Calculated properties

Calculations on EuAl<sub>2</sub>S<sub>4</sub> (Fddd) with r2SCAN meta-GGA yield a formation energy per atom of -1.7 eV atom⁻¹.
Calculations on Rb<sub>2</sub>Sn<sub>2</sub>S<sub>3</sub> (I2<sub>1</sub>3) with r²SCAN+rVV10 yield a formation energy per atom of -0.9 eV atom⁻¹.
With r2SCAN meta-GGA, we obtain for Ca2Cu3 (Cmce) a formation energy per atom of -0.1 eV atom⁻¹.
Calculations on In<sub>5</sub>Se<sub>5</sub>Br (Pmn2<sub>1</sub>) with r²SCAN+rVV10 yield a formation energy per atom of -0.7 eV atom⁻¹.
With rev-vdW-DF2, we obtain for Cu<sub>3</sub>HfTe<sub>4</sub> (P2<sub>1</sub>/m) a formation energy per atom of -0.3 eV atom⁻¹.
Calculations on TiTeS (P3m1) with r²SCAN+rVV10 yield a formation energy per atom of -1.2 eV atom⁻¹.
Calculations on Pt<sub>2</sub>Sn<sub>3</sub> (P6<sub>3</sub>/mmc) with r2SCAN meta-GGA yield a formation energy per atom of -0.5 eV atom⁻¹.
With r2SCAN meta-GGA, we obtain for Zn2Ga2O5 (R3m) a formation energy per atom of -1.8 eV atom⁻¹.